DFT results

transition-state theory on rev-vdW-DF2//r2SCAN+rVV10 (no better than guessing on published processes) run on clean silicon (100) with p(2×2) buckled dimers versus amorphous Al₂O₃ with OH groups at a density of 7.2 nm⁻², initial uptake of GeH4 with no inhibitor, p_precursor = 10 Pa (remark: this method missed its lab check on sticking probabilities; first steps on ideal surfaces, not a film's selectivity; one patch of a glass that a learned potential made; the limits are for a further step that takes 1 s or no time; the slab has a lower form; this approach missed its lab check on selectivity; uptake on Al2O3 is rough; uptake on bare Si may be too low) finished: lower limit of log10 of the uptake rate on bare Si over that on Al2O3 (400 °C) = 6.9, lower limit of log10 of the uptake rate on bare Si over that on Al2O3 (500 °C) = 5.8, lower limit of log10 of the uptake rate on bare Si over that on Al2O3 (600 °C) = 4.2, upper limit of log10 of the uptake rate on bare Si over that on Al2O3 (400 °C) = 11.0, upper limit of log10 of the uptake rate on bare Si over that on Al2O3 (500 °C) = 9.6, upper limit of log10 of the uptake rate on bare Si over that on Al2O3 (600 °C) = 7.8